We ran ωB97X-D3(BJ) on the gas-phase reaction HfCpCl3 + HOSiH2OSiH2OH → Hf(OSiH2OSiH2OH)CpCl2 + HCl (second reactant: a molecular model of a pair of neighbouring silanols; surface modeled: silica) (remark: the new group bends back onto the metal, which a surface may not allow) and found that its r(Hf–O) for the bond formed in the first product is 1.97 Å, its Mayer bond order of the new Hf-O bond in the first product is 0.94, its r(H–O) for the bond formed in the first product is 0.97 Å, its Mayer bond order of the new H-O bond in the first product is 0.88 and its first product's Hirshfeld charge on hafnium is 0.62 e.